DFT results

La_Ti in rhombohedral barium titanate was studied in DFT-r2SCAN, where its Bader charge on La for defect charge state q = +1 equals 2.06 e.

Within r²SCAN+rVV10, a top La atom (originally bonded to 8 Cl) carrying 1 OH (the surface has 1 Cl fewer) on LaCl3(10-10) (1.96 nm² cell) is found to have a Bader partial charge on the lanthanum atom of 2.16 e, a Σq_Bader over the ligands of -0.72 e, a displacement of the La atom toward the vacuum of -0.21 Å, a shortest bond distance from the La atom to the surface of 2.83 Å and a no. of La-surface bonds left of 7.